Simulation summary

crystal; system; functional; remark; ZPE correction to the forward barrier (H) [eV]; forward-barrier shift from zero-point motion with deuterium [eV]; ZPVE correction to the reverse reaction barrier with H [eV]; ZPE correction to the reverse activation energy (D) [eV]; zero-point energy of the products minus that of the reactants, with hydrogen [eV]; ΔE_ZPE (reaction, D) [eV]
Si(001)/SiO2 interface, model 2; Si dangling bond (backed by three Si, a centre of the Pb family) near the interface, 1.2 Å into the Si from interface 2, total charge 0, reaction: Si-H + H2O → Si-OH + H2; r2SCAN; "one path at one site in one model; a route with other bond changes is lower; only H's modes are counted; not checked against measurements"; -0.151; -0.107; -0.026; -0.018; -0.126; -0.089